DFT results

crystal & symmetry & system & observed & method & remark & result \\
\hline
ordered CuIn$_{0.25}$Ga$_{0.75}$O$_{2}$ & P$\bar{3}$m1, #164 & +2.25% shear strain between [11-20] and [0001] & - & r2SCAN & doubtful & hole mass (harmonic mean over directions) 3.367 m_e \\
wurtzite HgS & P6$_{3}$mc, #186 & started as wurtzite & HgS (α (cinnabar), P3121): formation enthalpy = -58.2 kJ/mol, or -0.302 eV/atom (298 K) & PET-OMat-S (machine-learned potential) & - & energy of formation -0.1 eV/atom \\
ordered Sn$_{0.25}$Ge$_{0.75}$ & P$\bar{4}$m2, #115 & - & - & r2SCAN & - & volume 26 Å³/atom \\
BN & - & sheet & - & PBE & - & electron affinity 1.2 eV \\
ordered HgSe$_{0.25}$Te$_{0.375}$S$_{0.375}$ & Pm, #6 & - & - & MACE-MPA-0 (machine-learned potential) & - & bulk modulus 39 GPa \\
CuAu-ordered AlGaAs2 & P-4m2 & - & - & PBE & - & lattice constant a 4.062 Å; lattice constant c 5.732 Å; density 4.328 g/cm³; mean distance to the nearest neighbour 2.483 Å; shortest distance from Ga to its first shell of neighbours 2.491 Å; longest distance from Ga to its first shell of neighbours 2.491 Å \\
zinc-blende ZnSe & F-43m & - & band gap = 2.7 eV (bulk) & HSE06 & - & theoretical smallest direct gap 2.104 eV \\
NbS$_{2}$ & P$\bar{3}$m1, #164 & - & - & PBE+D3(BJ) & - & volume 18 Å³/atom \\
O$_{2}$PtZn & P4/nmm, #129 & - & - & rev-vdW-DF2 & doubtful & hole mass (harmonic mean over directions) 4.331 m_e \\
ordered PbS$_{0.5}$Se$_{0.5}$ & C2/m, #12 & - & - & r2SCAN & - & shortest distance from Pb to another atom 2.999 Å \\
ordered HfSn$_{0.5}$Si$_{0.5}$O$_{4}$ & I$\bar{4}$m2, #119 & - & - & r²SCAN+rVV10 & - & theoretical band gap 4.3 eV \\
cubic O$_{3}$SrTi & Pm$\bar{3}$m, #221 & -2% biaxial strain in the (111) plane & - & rigid-ion Morse (force field) & - & lowest optical phonon at the zone centre (negative if imaginary) 165.8 cm⁻¹ \\